Simulation summary

## Si(100)-(2×1), with one Cl on each dimer atom, one impact of a neutral 5 eV H atom, incident along the normal, on a line that passes 1.91 Å from Si 1.2 Å below the top and 0.14 Å from Si 2.5 Å below the top, slab at 0 K, depths below the host's highest atom, negative above it
r2SCAN molecular dynamics results
remark: one trajectory, not a mean
depth z of the projectile 0.3 fs into the simulation: -3.45 angstrom
depth z of the projectile 2.3 fs into the simulation: -2.82 angstrom
depth z of the projectile 4.4 fs into the simulation: -2.19 angstrom
depth z of the projectile 6.4 fs into the simulation: -1.56 angstrom
depth z of the projectile 8.4 fs into the simulation: -0.93 angstrom
depth z of the projectile 10.4 fs into the simulation: -0.30 angstrom

## wurtzite BeO, P incorporated on the Be sublattice (P_Be)
r2SCAN results
r_min(P–O), charge state q = -1: 1.90 angstrom
displacement of P from the lattice site in charge state -1: 0.43 angstrom
r_min(P–O), charge state q = -2: 1.70 angstrom
displacement of P from the lattice site in charge state -2: 0.77 angstrom
r_min(P–O), charge state q = -3: 1.84 angstrom
displacement of P from the lattice site in charge state -3: 0.85 angstrom

## reaction Mo(CH2CHCH2)Cp(CO)2* → MoCp(CO)2* + CH2CHCH2* on Mo(110) precovered with 11.4 H per nm², surface cell area 1.75 nm²
harmonic transition-state theory on RPBE//rev-vdW-DF2 results
remark: the path may rise further; only an estimate, as no saddle converged; may be too fast, as any rise to the separated fragments isn't counted
log10(reaction probability per collision from the gas) at 300 °C, site blocking by the layer ignored: -6.4

## polar orthorhombic (Pca21) Hf0.5Zr0.5O2 with Y on 6.25% of the cation sites and compensating vacancies on 1.56% of the O sites, (001) film at 0% biaxial strain, one quasi-random Hf15Zr15Y2O63 cell, single domain, axis 1 the long one and 3 along the polarization as counted from fluorite
r2SCAN+rVV10 results
e33 (clamped-ion): 0.60 C/m2
internal-strain part of the piezoelectric stress constant e33: -2.01 C/m2
elastic stiffness coefficient C33, clamped-ion contribution: 430 GPa

## substitutional nitrogen impurity (N_O) in an amorphous oxide of In and Ga in the atomic ratio 1:2, charge state 0, N–Ga bond lengths 1.87, 1.92 and 2.33 Å
r2SCAN results
remark: a learned potential made the glass
Bader charge on that N atom: -1.15 e

## tetragonal (P42/nmc) HfO2 with Gd on 12.5% of the cation sites and compensating vacancies on 3.12% of the O sites, clamped to the polar phase's (001) plane at -2% biaxial strain, in its own lowest orientation, one quasi-random Hf28Gd4O62 cell
r2SCAN+rVV10 results
remark: not checked against measurements; the tetragonal cell is distorted, and is tetragonal only on average
smallest of the three pseudocubic lattice parameters: 4.964 angstrom
pseudocubic lattice parameter bpc, with apc ≤ bpc ≤ cpc: 5.151 angstrom
length of the longest pseudocubic cell edge: 5.179 angstrom

## OH-terminated amorphous HfO₂ (6.7 OH nm⁻²), reaction O-H* + HfCp(NMe2)3 → O-Hf(C5H5)(NMe2)2* + HNMe2 (HfCp(NMe2)3 = (cyclopentadienyl)tris(dimethylamido)hafnium) at a full inhibitor layer of CF3COOH (bound by CF3COOH + OH* → C2O2F3* + H2O; 4.2 per nm²), 1.19 nm² surface unit cell, gas-phase pressure of 10 Pa
transition-state theory on HSE06-D3(BJ)//r2SCAN+rVV10 results
remark: not checked against measurements; a surface atom is drawn up, over an unknown barrier; an unconfirmed saddle; one patch of a glass that a learned potential made; with estimated vibrations
log10 of the net turnover frequency in s⁻¹ at 150 °C, neglecting competing reactions: -18.1
log10 of the net turnover frequency in s⁻¹ at 250 °C, neglecting competing reactions: -15.6
log10 of the net turnover frequency in s⁻¹ at 350 °C, neglecting competing reactions: -13.8

## [RuCl₂(CO)₃]2/Si₃H₈ thermal ALD process for RuSi on Ru/Si-terminated RuSi(110) (CsCl structure), doses: 10 Pa for 2 s then 100 Pa for 10 s, with 5 s purges
a mean-field microkinetic model on rev-vdW-DF2 (worse than guessing on published processes) results
remark: this model missed its lab check; growth from the precursor alone may be false; the model has no sink for the precursor's carbon, so any that stays limits growth; some by-products' volatility is assumed; unlimited, CVD-like growth from an endless supply of gas, off the film's composition; the amount may depend on the film's assumed reach; the outcome rests on a by-product's vapour pressure, which is very unsure
net GPC (Ru, 400 °C): 71 atoms/nm²
net GPC (Si, 400 °C): 110 atoms/nm²

## substitutional In on the Ga site in freestanding GaSe monolayer
r2SCAN+rVV10 results
remark: not checked against measurements
E_form of the neutral defect relative to elemental solid In and solid Ga: 0.18 eV

## TaH2(NH2)Cp2 adsorbed on N-terminated ε-TaN(10-11)
rev-vdW-DF2 results
remark: this method missed its lab check
formation energy relative to Ta(s), CH₄(g), NH₃(g) and H₂(g): 6.35 eV

## MoO(a) → Mo(a) + O(a) dissociation step on the Si-terminated (112) facet of tetragonal MoSi₂
harmonic transition-state theory on rev-vdW-DF2 results
remark: this method missed its lab check on barriers; the saddle has no imaginary mode on a rigid slab; a much lower path may exist
log10 of the forward rate constant in s⁻¹ at 200 °C: 0.6
log10 of the forward rate constant in s⁻¹ at 300 °C: 2.7
log10 of the forward rate constant in s⁻¹ at 400 °C: 4.2
log10 of the reverse rate constant in s⁻¹ at 300 °C, per site at unit coverages: 6.6

## gaseous SnH3(NEtMe)
PBE0-D3(BJ) results
permanent dipole moment: 0.41 D
HOMO level: -6.05 eV
calculated E_LUMO − E_HOMO: 5.77 eV
zero-point energy (ZPE): 341.4 kJ/mol
standard-state entropy at 298 K: 382 J/(mol K)
harmonic vibrational frequency of the most intense IR band: 1949 cm^-1

## amorphous InGaZnO₄ with a low mass density of 5.53 g cm⁻³, In atom (bonded to 6 O; 3.46 Å from the defect) at interstitial H (charge +1; as a hydroxyl; nearest metals Ga at 2.4 Å, Ga at 2.5 Å, In at 2.7 Å, Ga at 2.8 Å and In at 3.5 Å)
HSE06 on r2SCAN geometries results
remark: such values missed their lab check, which had only other elements; a learned potential made the glass; the sign means little, as η is near 1
nuclear quadrupole interaction constant C_Q(¹¹⁵In): -149 MHz

## single In atom on freestanding pristine monolayer 1T-HfSe₂
HSE06+rVV10 on r2SCAN+rVV10 geometries results
remark: the same calculation in r2SCAN+rVV10 missed its lab check; may not be converged
penetration transition-state energy vs. free atom: 2.44 eV

## lone calcium adatom on suspended monolayer 1H-MoS₂ with one Mo vacancy and its entire first S coordination shell of six atoms also vacant
RPBE on r2SCAN+rVV10 geometries results
remark: the same calculation in r2SCAN+rVV10 missed its lab check; the empty opening is metastable
−ΔE_ads at the most stable site, relative to the free atom: 4.64 eV
penetration transition-state energy vs. free atom: -3.80 eV
energy at the most stable site relative to an adatom on the pristine sheet: -3.89 eV
energy change from an adatom on the pristine sheet to the transition state for crossing the sheet: -3.05 eV

## F atom loss from gaseous OsF₆ to form OsF₅
B2GP-PLYP-D3(BJ)//ωB97X-D3(BJ) results
remark: not checked against measurements
BDE at 0 K: 3.43 eV